PBE0-D3(BJ)/SMD//B3LYP-D4 predicts that the aqueous cleavage of the Si-N bond of Si(NH2)3-NHSiH3 (a cluster model of silicon nitride) by water (helped by ethylenediamine) (3 further explicit waters, etchant at 1 mol/L, associative path) (remark: this method missed its lab check) has a free energy of adduct intermediate IM3 with respect to the isolated reactants at 25 °C of -4.9 kJ mol⁻¹, a G_rel of the 4th TS (H transfer, 25 °C, zero at separated reactants) of 53.2 kJ mol⁻¹, a free energy of the adduct INT4 relative to the isolated reactants at 25 °C of 47.0 kJ mol⁻¹, a Gibbs free energy at 25 °C of adduct intermediate Int5 referenced to the infinitely separated reactants of 24.5 kJ mol⁻¹, a Gibbs energy ΔG of transition state 6 (silicon–nitrogen bond cleavage) at 25 °C referenced to the reactants at infinite separation of 36.1 kJ mol⁻¹ and a G_rel of the product complex (25 °C, reference: infinitely separated reactants) of -18.2 kJ mol⁻¹.

RPBE//rev-vdW-DF2 predicts that the reaction Rh(acac)(CO)2* → Rh(CO)2* + acac* on Al/Rh-terminated RhAl(110) (acac: acetylacetonate) (remark: the barrier may be too low, as DFT didn't follow the whole path) has an Ea from the adsorbed reactant of 0.15 eV and a transition-state energy relative to the gas-phase reactant of -0.21 eV.

r2SCAN gives Cr on Hf's site in monoclinic HfO2 (P21/c) (net spin 1 μB at charge +1 and 2 μB at charge 0) (remark: such energies were too low in their lab check) a vertical emission energy for radiative capture of an electron by the defect in charge state +1 of 3.06 eV.

HSE06 on r2SCAN+rVV10 geometries predicts that the polar Pca2₁ phase of Hf0.5Zr0.5O2 with 6.25 cat.% Ca and 6.25 cat.% W (cell relaxed to zero stress, single Hf14Zr14Ca2W2O64 SQS, all units switched together via the tetragonal structure) has a computed E_gap (at the transition state) of 4.20 eV.